First-principles data

* SrIrIn [P4/nmm], start: HSE06: G0W0 from HSE06 with spin-orbit coupling margin of the class by G0W0 0.42 eV, inversion energy by G0W0 (negative if inverted) 0.42 eV, lasting inversion energy by G0W0 0.42 eV
* AgSbTe [Pnma], start: HSE06: G0W0 from HSE06 with spin-orbit coupling margin of the class by G0W0 0.05 eV, inversion energy by G0W0 (negative if inverted) -0.05 eV
* InSb [Pnnm], start: HSE06: G0W0 from HSE06 with spin-orbit coupling margin of the class by G0W0 0.02 eV, inversion energy by G0W0 (negative if inverted) 0.02 eV, lasting inversion energy by G0W0 0.02 eV
* HfAsTe [Immm], start: HSE06: G0W0 from HSE06 with spin-orbit coupling margin of the class by G0W0 1.75 eV, inversion energy by G0W0 (negative if inverted) -1.75 eV, lasting inversion energy by G0W0 -1.75 eV
* ZnInSbTe [P3m1], start: HSE06: G0W0 from HSE06 with spin-orbit coupling margin of the class by G0W0 0.35 eV, inversion energy by G0W0 (negative if inverted) -0.35 eV, lasting inversion energy by G0W0 -0.35 eV
* AgInTe2 [P-4m2], start: HSE06: G0W0 from HSE06 with spin-orbit coupling margin of the class by G0W0 0.75 eV, inversion energy by G0W0 (negative if inverted) 0.75 eV
* GeSbTe [P-3m1], start: HSE06: G0W0 from HSE06 with spin-orbit coupling margin of the class by G0W0 0.21 eV, inversion energy by G0W0 (negative if inverted) -0.21 eV, lasting inversion energy by G0W0 -0.21 eV
* SrCaAu2As2 [Pnnm], start: HSE06: G0W0 from HSE06 with spin-orbit coupling margin of the class by G0W0 0.84 eV, inversion energy by G0W0 (negative if inverted) -0.84 eV, lasting inversion energy by G0W0 -0.84 eV